{"formula": "clean α-Al2O3(0001) surface", "case": "surface Al atom (bonded to 3 O, and to F of the adsorbate; 0.3 Å above the adsorbate-free surface's top heavy atom; Al-O 1.71 to 1.74 Å, Al-adsorbate F 1.78 Å) beside intact adsorbed SF4, surface concentration Γ = 0.73 nm⁻²", "xc": "PBEsol ΔSCF on r²SCAN+rVV10 geometries", "remark": "its lab check passed, but had no case like this; partly dissociated, with a bond stretched by over 18%; its calibration, in a metal, may not carry over; at best metastable, as a reacted form is lower", "core-level Al 2p3/2 binding energy (from the vacuum level of the adsorbate-free surface, calibrated to one measured line) [eV]": 78.53}
{"formula": "pristine Al(111)", "case": "surface Al atom (bonded to 9 Al, and to Cl of the adsorbate; 0.1 Å above the adsorbate-free surface's top heavy atom) beside reacted Si2Cl6 (split into Cl5Si2 (on Al) and Cl (on Al)), surface concentration Γ = 0.91 nm⁻²", "xc": "RPBE ΔSCF on r²SCAN+rVV10 geometries", "remark": "its lab check passed, but had no case like this; other products may be lower", "core-level Al 2p3/2 binding energy (from the Fermi level, calibrated to one measured line) [eV]": 72.99, "core-level Al 2p3/2 binding-energy shift (relative to the substrate's own line) [eV]": 0.34}